Al (100) covered by TiRe (100) / r2SCAN+rVV10 / ideal work of separation 5.23 J/m^2 / minimum interfacial distance 2.54 angstrom / work function of TiRe minus that of Al 0.345 eV
Ti in Pt at 750 K / DFT-r2SCAN / free energy of grain boundary segregation 0.025 eV / most negative segregation energy -0.182 eV / volume change per solute atom -0.824 Å3
R-3m Ca2Pt3O8(0001) on P63mc ZnO(10-10) / r2SCAN+rVV10 / ideal work of separation 1.44 J/m^2 / minimum interfacial distance 2.17 angstrom / interface dipole barrier -2.52 eV
Im-3m Cs(111) on P63/mmc SrAgP(0001) / r2SCAN+rVV10 with HSE06 band edges (remark: this method failed a lab check: a barrier's change between two metals on one substrate) / Schottky barrier height for electrons 0.809 eV / Schottky barrier height for holes 0.134 eV
Cu2SiS3 (010) covered by MgSe2 (110) / r2SCAN+rVV10 / ideal work of separation 0.620 J/m^2 / minimum interfacial distance 2.33 angstrom / interface dipole barrier -0.419 eV
PrMg2 (110)/cubic CdSe (110) interface / r2SCAN+rVV10 with HSE06 band edges (remark: this method failed a lab check: a barrier's change between two metals on one substrate; 4f levels left out) / Schottky barrier height for electrons -0.328 eV / Schottky barrier height for holes 1.72 eV
Ni3Fe on an a-ZrO2 substrate / DFT-r2SCAN (remark: a learned potential made the glass; this method failed a lab check: effective work function on HfO₂) / metal gate effective work function 4.38 eV
Fm-3m CsF(100) on P63mc CdSe(10-10) / r2SCAN+rVV10 with HSE06 band edges / band offset VBM(CsF) − VBM(CdSe) -2.80 eV / band offset CBM(CsF) − CBM(CdSe) 3.09 eV
Pt on Si(110) / DFT-r2SCAN / interfacial energy -4.36 J/m^2
Sc5UC5 (C2/m) / DFT-r2SCAN / calculated VBM–CBM gap 0.00 eV
SrBi2O4 (100) on ZnGeP2 (110) / r2SCAN+rVV10 with HSE06 band edges / band offset VBM(SrBi2O4) − VBM(ZnGeP2) -1.31 eV / band offset CBM(SrBi2O4) − CBM(ZnGeP2) 0.357 eV
OsAs2 (010) on Si3Ge (112) [diamond structure (110)], fit 2 / r2SCAN+rVV10 with HSE06 band edges / band offset VBM(OsAs2) − VBM(Si3Ge) -0.849 eV / band offset CBM(OsAs2) − CBM(Si3Ge) -0.420 eV